GGA-PBEsol gives the (001) facet of Ca4PtAu (C2/c) (5.5 Å film) a near-Fermi-level density of states (DOS, window half-width ≈ 0.2 eV) of 0.682 states/eV per atom.
HSE gives the (110) surface of Mg4In3Ga (P4/mmm) (6.8 Å film) a near-Fermi-level density of states (DOS, window half-width ≈ 0.2 eV) of 0.452 states/eV per atom.
DFT-LDA predicts that the (010) surface of Y6CuSe3S2 (C2/m) (17.8 Å film) has a near-Fermi-level density of states (DOS, window half-width ≈ 0.2 eV) of 0.407 states/eV per atom.
GGA-PBEsol predicts that the (010) surface of Pt6Ni5Si (Cmmm) (17.3 Å film) has a near-Fermi-level density of states (DOS, window half-width ≈ 0.2 eV) of 1.357 states/eV per atom, a spin polarization around the Fermi energy of -39.14 % and a maximum spin magnetic moment on a single atom of 0.731 μ_B.
r²SCAN gives the (100) facet of HfCo2B2 (I4/mmm) (5.1 Å film) a near-Fermi-level density of states (DOS, window half-width ≈ 0.2 eV) of 0.627 states/eV per atom.
DFT-LDA gives a (001) film of Ni2Al5 (about 10 Å thick, with Ga for the outermost Al) a near-Fermi-level density of states (DOS, window half-width ≈ 0.2 eV) of 0.409 states/eV per atom.
r²SCAN predicts that the (10-10) facet of NbMoSi (P-62m) (17.9 Å film) has a near-Fermi-level density of states (DOS, window half-width ≈ 0.2 eV) of 0.481 states/eV per atom.
r²SCAN+SOC gives the (110) facet of Au2AgZn (P4/mmm) (4.2 Å film) (remark: doubtful) a near-Fermi-level density of states (DOS, window half-width ≈ 0.2 eV) of 0.245 states/eV per atom.
HSE predicts that MgScZr (I4mm) has a near-Fermi-level density of states (DOS, window half-width ≈ 0.2 eV) of 0.449 states/eV per atom and a mean Fermi speed of 4.238 10⁵ m/s.
HSE gives YNbSi (I4/mmm) a near-Fermi-level density of states (DOS, window half-width ≈ 0.2 eV) of 0.820 states/eV per atom.
r²SCAN+SOC predicts that the (110) facet of AgCu5 (P4/mmm) (3.7 Å film) has a near-Fermi-level density of states (DOS, window half-width ≈ 0.2 eV) of 0.292 states/eV per atom.
r²SCAN predicts that the (10-11) facet of Cu2HfP2 (P-3m1) (8.6 Å film) has a near-Fermi-level density of states (DOS, window half-width ≈ 0.2 eV) of 0.401 states/eV per atom.
GGA-PBEsol predicts that the (11-20) surface of Zr4RuAlC2 (P-6m2) (4.9 Å film) has a near-Fermi-level density of states (DOS, window half-width ≈ 0.2 eV) of 0.864 states/eV per atom.
r²SCAN+D3(BJ) gives a two-dimensional (2D) nanosheet of NbMoSe4 (C2/m) (1 layer) a near-Fermi-level density of states (DOS, window half-width ≈ 0.2 eV) of 0.549 states/eV per atom.
HISS gives the (001) facet of Nb5Ru6Pt (Immm) (6.3 Å film) a near-Fermi-level density of states (DOS, window half-width ≈ 0.2 eV) of 0.512 states/eV per atom.
DFT-LDA predicts that the (11-20) facet of LaNiCuGa (R3m) (10.5 Å film) has a near-Fermi-level density of states (DOS, window half-width ≈ 0.2 eV) of 0.838 states/eV per atom.
MS-PBEl gives a (001) surface slab of ZrTiSi (about 7 Å thick (on the ordered crystal's own axes), with Nb for the outermost Zr) a near-Fermi-level density of states (DOS, window half-width ≈ 0.2 eV) of 0.861 states/eV per atom.
HSE predicts that the (010) facet of Hf2TiCrC4 (C2/m) (6.3 Å film) has a near-Fermi-level density of states (DOS, window half-width ≈ 0.2 eV) of 0.187 states/eV per atom, a spin polarization around the Fermi energy of -4.73 % and a maximum spin magnetic moment on a single atom of 1.525 μ_B.
r²SCAN predicts that the (110) surface of MgSc2Zn (Fm-3m) (7.3 Å film) has a near-Fermi-level density of states (DOS, window half-width ≈ 0.2 eV) of 1.198 states/eV per atom.
GGA-PBEsol gives the (11-20) surface of PtNi6 (R-3m) (5.1 Å film) a near-Fermi-level density of states (DOS, window half-width ≈ 0.2 eV) of 1.971 states/eV per atom, a spin polarization around the Fermi energy of -80.88 % and a maximum spin magnetic moment on a single atom of 0.830 μ_B.
TM gives AlSb (Cm) (remark: doubtful) a near-Fermi-level density of states (DOS, window half-width ≈ 0.2 eV) of 0.285 states/eV per atom.
HSE12s predicts that the (100) facet of YSc2ZrSb2 (I4mm) (6.2 Å film) has a near-Fermi-level density of states (DOS, window half-width ≈ 0.2 eV) of 0.747 states/eV per atom.
HSE12s gives the (110) surface of IrNiCu2 (P4mm) (7.4 Å film) a near-Fermi-level density of states (DOS, window half-width ≈ 0.2 eV) of 0.509 states/eV per atom.
r²SCAN predicts that the (001) surface of HgCd2 (I4/mmm) (8.7 Å film) (remark: doubtful) has a near-Fermi-level density of states (DOS, window half-width ≈ 0.2 eV) of 0.296 states/eV per atom.
r²SCAN predicts that the (11-20) surface of BaInGe (P3m1) (6.8 Å film) has a near-Fermi-level density of states (DOS, window half-width ≈ 0.2 eV) of 0.435 states/eV per atom.
HISS gives TbAl2Si2 (P-3m1) (remark: doubtful: the run may have ended in a false, metastable or unconverged electronic or spin state) a near-Fermi-level density of states (DOS, window half-width ≈ 0.2 eV) of 0.790 states/eV per atom, a spin polarization around the Fermi energy of -80.36 % and a maximum spin magnetic moment on a single atom of 5.674 μ_B.
rVV10 predicts that CoAl3 (P63/mmc) has a near-Fermi-level density of states (DOS, window half-width ≈ 0.2 eV) of 0.202 states/eV per atom.
HSE gives a (100) film of FePt2Ni8 (about 12 Å thick (on the ordered crystal's own axes), with Mn for the outermost Pt) a near-Fermi-level density of states (DOS, window half-width ≈ 0.2 eV) of 0.233 states/eV per atom, a spin polarization around the Fermi energy of -4.00 % and a maximum spin magnetic moment on a single atom of 4.222 μ_B.
r²SCAN gives W2CoNi (C2/m) a near-Fermi-level density of states (DOS, window half-width ≈ 0.2 eV) of 0.990 states/eV per atom and a mean Fermi speed of 3.428 10⁵ m/s.
HISS gives a (10-11) film of SrZn2 (about 14 Å thick, with Ba for the outermost Sr) a near-Fermi-level density of states (DOS, window half-width ≈ 0.2 eV) of 0.797 states/eV per atom.
GGA-PBEsol predicts that the (0001) surface of Ag3InGa3 (P63/mmc) (11.9 Å film) (remark: doubtful) has a near-Fermi-level density of states (DOS, window half-width ≈ 0.2 eV) of 0.450 states/eV per atom.
r²SCAN+rVV10 predicts that the (11-20) surface of BaLaTe2 (R-3m) (9.3 Å film) has a near-Fermi-level density of states (DOS, window half-width ≈ 0.2 eV) of 0.542 states/eV per atom.